Relaxed structures from a DFT study of AuSn (P63/mmc); NiAs-type structure, in tension along [0001]

They can include metastable forms, forms that only their symmetry keeps from distorting, and reference structures, such as a clean host or a free molecule. Many lattices were held, and may come from another functional.

The crystal (AuSn), relaxed in r2SCAN with its tensile strain held at 1% and its other strains free:
{"group": "P6_3/mmc", "cell": {"a": 4.343, "c": 5.663}, "sites": [["Au", "2a", 0, 0, 0], ["Sn", "2c", "1/3", "2/3", 0.25]]}

The crystal (AuSn), relaxed in r2SCAN with its tensile strain held at 2.5% and its other strains free:
{"group": "P6_3/mmc", "cell": {"a": 4.322, "c": 5.747}, "sites": [["Au", "2a", 0, 0, 0], ["Sn", "2c", "1/3", "2/3", 0.25]]}

The crystal (AuSn), relaxed in r2SCAN with its tensile strain held at 5% and its other strains free:
{"group": "P6_3/mmc", "cell": {"a": 4.284, "c": 5.887}, "sites": [["Au", "2a", 0, 0, 0], ["Sn", "2c", "1/3", "2/3", 0.25]]}

The crystal (AuSn), relaxed in r2SCAN with its tensile strain held at 7.5% and its other strains free:
{"group": "P6_3/mmc", "cell": {"a": 4.241, "c": 6.027}, "sites": [["Au", "2a", 0, 0, 0], ["Sn", "2c", "1/3", "2/3", 0.25]]}

The crystal (AuSn), relaxed in r2SCAN with its tensile strain held at 6.25% and its other strains free:
{"group": "P6_3/mmc", "cell": {"a": 4.263, "c": 5.957}, "sites": [["Au", "2a", 0, 0, 0], ["Sn", "2c", "1/3", "2/3", 0.25]]}

The crystal (AuSn), relaxed in r2SCAN with its tensile strain held at 10% and its other strains free:
{"group": "P6_3/mmc", "cell": {"a": 4.197, "c": 6.167}, "sites": [["Au", "2a", 0, 0, 0], ["Sn", "2c", "1/3", "2/3", 0.25]]}

The crystal (AuSn), relaxed in r2SCAN with its tensile strain held at 6.65% and its other strains free:
{"group": "P6_3/mmc", "cell": {"a": 4.256, "c": 5.979}, "sites": [["Au", "2a", 0, 0, 0], ["Sn", "2c", "1/3", "2/3", 0.25]]}

The crystal (AuSn), relaxed in PBEsol with its tensile strain held at 1% and its other strains free:
{"group": "P6_3/mmc", "cell": {"a": 4.318, "c": 5.607}, "sites": [["Au", "2a", 0, 0, 0], ["Sn", "2c", "1/3", "2/3", 0.25]]}

The crystal (AuSn), relaxed in PBEsol with its tensile strain held at 2.5% and its other strains free:
{"group": "P6_3/mmc", "cell": {"a": 4.296, "c": 5.69}, "sites": [["Au", "2a", 0, 0, 0], ["Sn", "2c", "1/3", "2/3", 0.25]]}

The crystal (AuSn), relaxed in PBEsol with its tensile strain held at 5% and its other strains free:
{"group": "P6_3/mmc", "cell": {"a": 4.259, "c": 5.829}, "sites": [["Au", "2a", 0, 0, 0], ["Sn", "2c", "1/3", "2/3", 0.25]]}

The crystal (AuSn), relaxed in PBEsol with its tensile strain held at 6.25% and its other strains free:
{"group": "P6_3/mmc", "cell": {"a": 4.238, "c": 5.899}, "sites": [["Au", "2a", 0, 0, 0], ["Sn", "2c", "1/3", "2/3", 0.25]]}

The crystal (AuSn), relaxed in PBEsol with its tensile strain held at 10% and its other strains free:
{"group": "P6_3/mmc", "cell": {"a": 4.171, "c": 6.107}, "sites": [["Au", "2a", 0, 0, 0], ["Sn", "2c", "1/3", "2/3", 0.25]]}

The crystal (AuSn), relaxed in PBEsol with its tensile strain held at 8.75% and its other strains free:
{"group": "P6_3/mmc", "cell": {"a": 4.193, "c": 6.037}, "sites": [["Au", "2a", 0, 0, 0], ["Sn", "2c", "1/3", "2/3", 0.25]]}

The crystal (AuSn), relaxed in PBEsol with its tensile strain held at 7.5% and its other strains free:
{"group": "P6_3/mmc", "cell": {"a": 4.216, "c": 5.968}, "sites": [["Au", "2a", 0, 0, 0], ["Sn", "2c", "1/3", "2/3", 0.25]]}

The crystal (AuSn), relaxed in RPBE with its tensile strain held at 1% and its other strains free:
{"group": "P6_3/mmc", "cell": {"a": 4.447, "c": 5.782}, "sites": [["Au", "2a", 0, 0, 0], ["Sn", "2c", "1/3", "2/3", 0.25]]}

The crystal (AuSn), relaxed in RPBE with its tensile strain held at 2.5% and its other strains free:
{"group": "P6_3/mmc", "cell": {"a": 4.426, "c": 5.868}, "sites": [["Au", "2a", 0, 0, 0], ["Sn", "2c", "1/3", "2/3", 0.25]]}

The crystal (AuSn), relaxed in RPBE with its tensile strain held at 5% and its other strains free:
{"group": "P6_3/mmc", "cell": {"a": 4.386, "c": 6.011}, "sites": [["Au", "2a", 0, 0, 0], ["Sn", "2c", "1/3", "2/3", 0.25]]}

The crystal (AuSn), relaxed in RPBE with its tensile strain held at 7.5% and its other strains free:
{"group": "P6_3/mmc", "cell": {"a": 4.341, "c": 6.154}, "sites": [["Au", "2a", 0, 0, 0], ["Sn", "2c", "1/3", "2/3", 0.25]]}

The crystal (AuSn), relaxed in RPBE with its tensile strain held at 10% and its other strains free:
{"group": "P6_3/mmc", "cell": {"a": 4.297, "c": 6.297}, "sites": [["Au", "2a", 0, 0, 0], ["Sn", "2c", "1/3", "2/3", 0.25]]}

The crystal (AuSn), relaxed in RPBE with its tensile strain held at 3.75% and its other strains free:
{"group": "P6_3/mmc", "cell": {"a": 4.406, "c": 5.94}, "sites": [["Au", "2a", 0, 0, 0], ["Sn", "2c", "1/3", "2/3", 0.25]]}

The crystal (AuSn), relaxed in RPBE with its tensile strain held at 4.37% and its other strains free:
{"group": "P6_3/mmc", "cell": {"a": 4.396, "c": 5.975}, "sites": [["Au", "2a", 0, 0, 0], ["Sn", "2c", "1/3", "2/3", 0.25]]}

The crystal (AuSn), relaxed in RPBE with its tensile strain held at 6.22% and its other strains free:
{"group": "P6_3/mmc", "cell": {"a": 4.365, "c": 6.081}, "sites": [["Au", "2a", 0, 0, 0], ["Sn", "2c", "1/3", "2/3", 0.25]]}
